| Crystal | System | Theory | Remark | Electronic energy of the post-reaction complex with respect to the separated reactants [kJ mol⁻¹] |
|---|---|---|---|---|
| aqueous Ga-O scission with H3PO4 as the etching species (GaF2(H2O)-OGa(OH)2(H2O) cluster for Ga2O3) | 3 additional explicit water molecules, 1 M etchant, pathway in which the metal first binds the incoming group | ωB97M-V/SMD//B3LYP-D4 | this method missed its lab check; includes the metal's uptake of water; the metal may hold too few waters; forms with a further bridge, which can be much lower, were left out | -109.3 |
| Ga-O bond scission in Ga(OH)2(H2O)-OSi(OH)3 (Ga silicate cluster model) by aqueous HF in the presence of H3O⁺ | 1 M pre-complexed etchant, +3 explicit H2O, new metal-ligand bond forms first | ωB97M-V/SMD//B3LYP-D4 | this method missed its lab check; includes the metal's uptake of water; the metal may hold too few waters; forms with a further bridge, which can be much lower, were left out | -113.7 |
| acid hydrolysis of the Ge–O bond in Ge(OH)3-OSiH3 (a cluster model of SiGe oxide) with aqueous H3O⁺ | 1 M etchant, 3 more waters treated explicitly, associative channel | ωB97M-V/SMD//B3LYP-D4 | this method missed its lab check; probably too high, as the hydronium must stay beside the bond | -28.9 |
| wet-etch step in which HF2⁻(aq) cleaves the Zn-O bond of Zn(OH)(H2O)2-OGa(OH)2(H2O) (a cluster standing in for IGZO, ITO or another oxide of In, Ga, Zn or Sn) | 3 additional explicit water molecules, 1 M etchant, pathway in which the metal first binds the incoming group | ωB97M-V/SMD//B3LYP-D4 | this method missed its lab check; includes the metal's uptake of water; the metal may hold too few waters; forms with a further bridge, which can be much lower, were left out | -103.5 |
| the aqueous cleavage of the B-N bond of B(OH)2-NHBH2 (a cluster model of boron nitride) by acid hydrolysis with H3O⁺ | 3 further explicit waters, etchant at 1 mol/L, associative path | ωB97M-V/SMD//B3LYP-D4 | this method missed its lab check; probably too high, as the hydronium must stay beside the bond | -54.7 |
| the aqueous cleavage of the Si-O bond of Si(NH2)3-OSiH3 (a cluster model of silicon oxynitride) by water (helped by H3PO4) | 3 further explicit waters, etchant at 1 mol/L, associative path | ωB97M-V/SMD//B3LYP-D4 | this method missed its lab check | -129.8 |
| acid hydrolysis reaction of Si(OH)3-OZr(OH)3 with H3O⁺ (aqueous Si–O cleavage, Zr silicate cluster model) | 1 M etchant, 3 more waters treated explicitly, associative channel | ωB97M-V/SMD//B3LYP-D4 | this method missed its lab check; includes the metal's uptake of water; the metal may hold too few waters; forms with a further bridge, which can be much lower, were left out | -117.1 |
| Si-Si cleavage by OH⁻(aq) in SiGe modeled as the SiH2(OH)-Si(GeH3)3 cluster | 1 M etchant, 3 more waters treated explicitly, associative channel | ωB97M-V/SMD//B3LYP-D4 | this method missed its lab check | -164.4 |
| aqueous cleavage of the Si-O bond of Si(OSi(OH)3)(OH)2-OSi(OH)3 (a cluster model of SiO2) by HF | 1 M etchant, 3 more waters treated explicitly, associative channel | ωB97M-V/SMD//B3LYP-D4 | this method missed its lab check | -70.3 |
| aqueous Ti-O scission with NH3 as the etching species (Ti(OH)3-OTi(OH)3 cluster for TiO2) | 3 additional explicit water molecules, 1 M etchant, pathway in which the metal first binds the incoming group | ωB97M-V/SMD//B3LYP-D4 | this method missed its lab check; includes the metal's uptake of water; the metal may hold too few waters; forms with a further bridge, which can be much lower, were left out | -52.7 |
| HF-induced Si–O bond rupture in the HSQ model compound SiH2(OH)–OSiH3 in aqueous media | 1 M etchant, 3 more waters treated explicitly, associative channel | ωB97M-V/SMD//B3LYP-D4 | this method missed its lab check | -35.1 |
| W–O bond cleavage in WO2(OH)-OWO2OH (a cluster model of WO3) by HF together with H3O⁺ in aqueous solution | 1 M pre-complexed etchant, +3 explicit H2O, new metal-ligand bond forms first | ωB97M-V/SMD//B3LYP-D4 | this method missed its lab check; includes the metal's uptake of water; the metal may hold too few waters; forms with a further bridge, which can be much lower, were left out | -124.9 |
| reaction of the SiGe oxide model cluster Ge(OH)2F-OSiH3 with HF and H3O⁺ in water that breaks the Ge–O bond | microsolvated by 3 additional H2O, c(preassociated etchant) = 1 mol/L, associative path | ωB97M-V/SMD//B3LYP-D4 | this method missed its lab check | -62.6 |
| Si-N cleavage reaction in silicon nitride wet etching by aqueous OH⁻ (model cluster Si(NHSiH3)(NH2)2-NH2) | 1 M etchant, 3 more waters treated explicitly, associative channel | ωB97M-V/SMD//B3LYP-D4 | this method missed its lab check | -107.8 |
| the aqueous cleavage of the Si-O bond of Si(OH)2-O in the ring Si(OH)2O(SiH2O)3 (a cluster model of SiO2) by acid hydrolysis with H3O⁺ | 3 further explicit waters, etchant at 1 mol/L, associative path | ωB97M-V/SMD//B3LYP-D4 | this method missed its lab check; probably too high, as the hydronium must stay beside the bond | -17.3 |
| the aqueous cleavage of the Si-N bond of SiF3-NHSiH3 (a cluster model of silicon nitride) by HF2⁻ with NH4⁺ | 3 further explicit waters, etchant at 1 mol/L, its parts already together, associative path | ωB97M-V/SMD//B3LYP-D4 | this method missed its lab check | -154.1 |
| cleavage of the Si–Ge bond by aqueous HF2⁻ in the Si(OH)3-GeH3 cluster model of SiGe | 1 M etchant, 3 more waters treated explicitly, associative channel | ωB97M-V/SMD//B3LYP-D4 | this method missed its lab check | -157.4 |
| the aqueous cleavage of the Ge-Ge bond of Ge(GeH3)(OH)2-GeH3 (a cluster model of germanium) by F⁻ with NH4⁺ | 3 further explicit waters, etchant at 1 mol/L, its parts already together, associative path | ωB97M-V/SMD//B3LYP-D4 | this method missed its lab check | -20.6 |
| the aqueous cleavage of the Si-O bond of Si(OSiH3)(OH)F-OSiH3 (a cluster model of SiO2) by H3PO4 | 3 further explicit waters, etchant at 1 mol/L, associative path | ωB97M-V/SMD//B3LYP-D4 | this method missed its lab check | -36.7 |
| wet-etch reaction in which aqueous OH⁻ breaks the Ge-Ge bond of germanium modeled as a Ge(GeH3)2(OH)-GeH3 cluster | 1 M etchant, 3 more waters treated explicitly, associative channel | ωB97M-V/SMD//B3LYP-D4 | this method missed its lab check | -41.1 |
| Si–O bond cleavage in Si(OH)3-OSiH3 (a cluster model of SiO2) by HF together with H3O⁺ in aqueous solution | microsolvated by 3 additional H2O, c(preassociated etchant) = 1 mol/L, associative path | ωB97M-V/SMD//B3LYP-D4 | this method missed its lab check | -58.7 |
| H2PO4⁻-assisted hydrolysis of the Si–O bond in Si(OH)2F-OSiH3 (SiO2 cluster model) in aqueous solution | 1 M etchant, 3 more waters treated explicitly, associative channel | ωB97M-V/SMD//B3LYP-D4 | this method missed its lab check | -43.8 |
| acetic acid-induced Si–O scission in Si(OSiH3)(OH)2-OSiH3 (a cluster mimicking SiO2) in aqueous medium | 1 M etchant, 3 more waters treated explicitly, associative channel | ωB97M-V/SMD//B3LYP-D4 | this method missed its lab check | -15.8 |
| cleavage of the Si–Ge bond by aqueous OH⁻ in the SiH(OH)2-GeH3 cluster model of SiGe | 1 M etchant, 3 more waters treated explicitly, associative channel | ωB97M-V/SMD//B3LYP-D4 | this method missed its lab check | -171.8 |